compound, case, method, remark, result
"Ir(111), with a quarter layer of O in fcc hollows (2×2)", "Si atom (in SiH; bonded to H, and to O and 2 Ir of the surface) of reacted SiH2 (split into SiH (on Ir and O) and H (on Ir)), coverage 0.98 per nm²", RPBE ΔSCF on r2SCAN+rVV10 geometries, "its lab check passed, but had no case like this; other products may be lower", Fermi-referenced Si 2p3/2 XPS binding energy calibrated to a single measured peak 99.81 eV
Si(100)-(2×1):Br with Br–Si–Si–Br dimers, surface Si atom (bonded to Br and 3 Si; 2.1 Å below the surface's top heavy atom; one of 8 alike), HSE06 ΔSCF on r2SCAN+rVV10 geometries, "its lab check passed, but had no case like this", Si 2p3/2 core-electron binding energy (CEBE) relative to vacuum after calibration to a single measured line 105.58 eV; Si 2p3/2 chemical shift referenced to the substrate's own Si 2p3/2 line 0.77 eV
"bare CoSi2(111), ending in a Si-Co-Si trilayer", "surface Si atom (bonded to 3 Co and 3 Si, and to Cl of the adsorbate; 0.1 Å below the adsorbate-free surface's top heavy atom) beside reacted Cl2 (split into 2 × Cl (on Co and Si)), coverage 0.91 per nm²", PBEsol ΔSCF on r2SCAN+rVV10 geometries, "its lab check passed, but had no case like this; other products may be lower", Fermi-referenced Si 2p3/2 XPS binding energy calibrated to a single measured peak 99.75 eV; Si 2p3/2 chemical shift referenced to the substrate's own Si 2p3/2 line 0.18 eV
amorphous SiO₂ with 4.1 F atoms/nm², "surface Si atom (bonded to F and 2 O, and to C of the adsorbate; 1.2 Å below the adsorbate-free surface's top heavy atom) beside reacted AlMe2Cl (split into CH3AlCl (on O) and CH3 (on Si)), areal coverage of 0.69 per square nanometer", HSE06 ΔSCF on r2SCAN+rVV10 geometries, "its lab check passed, but had no case like this; one small patch, and a learned potential made the glass; the surface is metastable, as it has a lower form; other products may be lower", Si 2p3/2 XPS peak position on a binding-energy scale zeroed at the adsorbate-free surface's vacuum level and calibrated with one measured line 109.09 eV; Si 2p3/2 chemical shift referenced to the substrate's own Si 2p3/2 line -0.48 eV
pristine C54 TiSi₂(001), "surface Si atom (bonded to 2 Si and 3 Ti, and to O of the adsorbate; 0.1 Å below the adsorbate-free surface's top heavy atom) beside reacted H2O2 (split into OH (on Ti) and OH (on Si and Ti)), areal coverage of 0.64 per square nanometer", PBEsol ΔSCF on r2SCAN+rVV10 geometries, "its lab check passed, but had no case like this; the thin slab distorts; the surface is metastable, as it has a lower form; other products may be lower", Fermi-referenced Si 2p3/2 XPS binding energy calibrated to a single measured peak 100.09 eV; Si 2p3/2 chemical shift referenced to the substrate's own Si 2p3/2 line 0.93 eV
clean a-InGaZnO₄ slab, "Si atom (in H8NSi3; bonded to 3 H and N; Si-N 1.77 Å) of reacted trisilylamine (split into H8NSi3 (on O and Zn) and H (on Ga)), areal coverage of 0.86 per square nanometer", HSE06 ΔSCF on r2SCAN+rVV10 geometries, "its lab check passed, but had no case like this; one small patch, and a learned potential made the glass; other products may be lower", Si 2p3/2 XPS peak position on a binding-energy scale zeroed at the adsorbate-free surface's vacuum level and calibrated with one measured line 107.76 eV
"clean NiSi(010) (Pnma setting, b the shortest axis)", "surface Si atom (bonded to 4 Ni and Si, and to F of the adsorbate; level with the adsorbate-free surface's top heavy atom) beside intact adsorbed WF6, areal coverage of 0.89 per square nanometer", PBEsol ΔSCF on r2SCAN+rVV10 geometries, "its lab check passed, but had no case like this; the thin slab distorts; the surface is metastable, as it has a lower form; partly dissociated, with a bond stretched by over 18%; at best metastable, as a reacted form is lower", Fermi-referenced Si 2p3/2 XPS binding energy calibrated to a single measured peak 100.31 eV; Si 2p3/2 chemical shift referenced to the substrate's own Si 2p3/2 line 0.55 eV
β-Si3N4(0001) with 6.0 F and 6.0 NH per nm², surface Si atom (bonded to 4 N; 2.7 Å below the surface's top heavy atom; one of 9 alike), HSE06 ΔSCF on r2SCAN+rVV10 geometries, "its lab check passed, but had no case like this", Si 2p3/2 core-electron binding energy (CEBE) relative to vacuum after calibration to a single measured line 106.97 eV
hydrogen-passivated Si₀.₅Ge₀.₅(100)-2×1 surface (one H on each dimer atom), "surface Si atom (bonded to H, 2 Si and Ge; 0.1 Å below the surface's top heavy atom)", PBEsol ΔSCF on r2SCAN+rVV10 geometries, one random arrangement of the alloy, Si 2p3/2 core-electron binding energy (CEBE) relative to vacuum after calibration to a single measured line 104.21 eV; Si 2p3/2 chemical shift referenced to the substrate's own Si 2p3/2 line 0.13 eV